## rock-salt LuS
GGA-PBE results
N(E) within ~0.2 eV of E<sub>F</sub>: 0.428 states/eV per atom
mean Fermi velocity ⟨v<sub>F</sub>⟩: 8.988 10⁵ m/s
isotropic shear modulus μ (Hill approximation): 44.06 GPa
E<sub>Hill</sub>: 116.2 GPa
elastic modulus C<sub>11</sub>: 263.1 GPa
elastic modulus C<sub>12</sub>: 28.64 GPa

## WMoTe4, sheet, +1% biaxial strain in its plane
PBEsol+SOC results
remark: doubtful
N(E) within ~0.2 eV of E<sub>F</sub>: 0.187 states/eV per atom

## monoclinic ordered TiSi<sub>0.5</sub>Ge<sub>1.5</sub> in C2, No. 5, -0.5% uniaxial strain parallel to [001]
SCAN results
N(E) within ~0.2 eV of E<sub>F</sub>: 0.339 states/eV per atom

## B2 CoTi in Pm-3m, No. 221
revPBE results
N(E) within ~0.2 eV of E<sub>F</sub>: 0.812 states/eV per atom
mean Fermi velocity ⟨v<sub>F</sub>⟩: 3.573 10⁵ m/s
spin polarization around the Fermi energy: 55.14 %
largest on-site spin moment: 1.017 Bohr magnetons

## fluorite-type CoSi<sub>2</sub>
GGA-PBE results
N(E) within ~0.2 eV of E<sub>F</sub>: 0.339 states/eV per atom
mean Fermi velocity ⟨v<sub>F</sub>⟩: 7.556 10⁵ m/s

## tetragonal ZrMoRu<sub>2</sub>N<sub>2</sub> in P4mm, No. 99, pressure: 4 GPa
GGA-PBE results
N(E) within ~0.2 eV of E<sub>F</sub>: 0.768 states/eV per atom

## Ge3C in P-4m2, -2% uniaxial strain along [100]
GGA-PBE results
N(E) within ~0.2 eV of E<sub>F</sub>: 0.148 states/eV per atom
total energy per atom referenced to zero strain: 2.640 meV/atom
axial stress under uniaxial loading (tensile positive): -2.255 GPa

## ZrCu in Pm-3m, +0.75% biaxial strain in the (001) plane
DFT-LDA results
N(E) within ~0.2 eV of E<sub>F</sub>: 1.284 states/eV per atom
mean Fermi velocity ⟨v<sub>F</sub>⟩: 3.222 10⁵ m/s
total energy per atom referenced to zero strain: 0.093 meV/atom
mean in-plane stress (negative in compression): 0.307 GPa

## Bi2RuFeO6 in R3, -1% biaxial strain in the (0001) plane
GGA-PBE results
remark: doubtful: the average over energy may be far from the value at the Fermi level itself, and can even change the other way
N(E) within ~0.2 eV of E<sub>F</sub>: 0.632 states/eV per atom

## NiSBr in Pmmn, on the lattice of CrSBr
vdW-DF results
N(E) within ~0.2 eV of E<sub>F</sub>: 0.727 states/eV per atom

## Ti3MoSi4 in Pm
r²SCAN results
N(E) within ~0.2 eV of E<sub>F</sub>: 0.527 states/eV per atom

## Pb2TiRuO6 in Pmm2, +1.6% biaxial strain in the (001) plane
AM05 results
remark: doubtful: the k-mesh, or the interpolation on it, may be too coarse
N(E) within ~0.2 eV of E<sub>F</sub>: 0.388 states/eV per atom
spin polarization around the Fermi energy: 10.98 %

## tetragonal RhO<sub>2</sub> in P4<sub>2</sub>/mnm, No. 136, constrained to the RuO<sub>2</sub> lattice
GGA-PBE results
N(E) within ~0.2 eV of E<sub>F</sub>: 0.609 states/eV per atom

## InBNAs in P3m1
DFT-LDA results
remark: doubtful
N(E) within ~0.2 eV of E<sub>F</sub>: 0.297 states/eV per atom
mean Fermi velocity ⟨v<sub>F</sub>⟩: 8.356 10⁵ m/s

## monoclinic TaW<sub>2</sub>Mo in P2/m, No. 10, -2% uniaxial strain parallel to [010]
GGA-PBEsol results
N(E) within ~0.2 eV of E<sub>F</sub>: 0.377 states/eV per atom
mean Fermi velocity ⟨v<sub>F</sub>⟩: 7.750 10⁵ m/s
total energy per atom referenced to zero strain: 6.851 meV/atom
axial stress under uniaxial loading (tensile positive): -6.720 GPa

## MgZn5P in P4/mmm, on the lattice of MgPd5P
GGA-PBE results
N(E) within ~0.2 eV of E<sub>F</sub>: 0.291 states/eV per atom